Simulation summary

Calculations on antiferroelectric KCN (+4.5% shear, axes [001] and [100]) with DFT-PBEsol yield a strain energy per atom of 0.927 meV per atom and a τ_shear of 0.310 GPa.

With r²SCAN+D4, we obtain for InGaSSe (R3m) (-1% biaxial strain parallel to (0001)) a strain energy per atom of 1.750 meV per atom and a mean biaxial stress (tension positive) of -1.098 GPa.

With SevenNet-0 (machine-learned potential), we obtain for TaRhNi4 (F-43m) (-1.5% biaxial strain in the (001) plane) a strain energy per atom of 4.122 meV per atom and a mean biaxial stress (tension positive) of -3.691 GPa.

With DFT-r2SCAN, we obtain for Mg2AgZn2Hg (C2/m) (+2.25% biaxial (001) strain at constant perpendicular cell length) (remark: doubtful) a strain energy per atom of 9.974 meV per atom.

Calculations on BeCdSn2SbAs3 (Cm) (-1.2% biaxial strain parallel to (001)) with SevenNet-0 (machine-learned potential) yield a strain energy per atom of 1.258 meV per atom and a mean biaxial stress (tension positive) of -0.621 GPa.

With DFT-r2SCAN, we obtain for Ca2SnGeSe4 (P2/m) (-2.25% biaxial strain parallel to (001)) a strain energy per atom of 7.396 meV per atom and a mean biaxial stress (tension positive) of -2.082 GPa.

Calculations on KNa2PO3S (Cm) (-1.5% biaxial strain parallel to (001)) with DFT-PBEsol yield a strain energy per atom of 1.144 meV per atom and a mean biaxial stress (tension positive) of -0.758 GPa.

With PBEsol+D3, we obtain for rock-salt MgSe (Fm-3m) (-2% [111] uniaxial strain) a strain energy per atom of 2.898 meV per atom and a uniaxial stress (tension positive) of -2.223 GPa.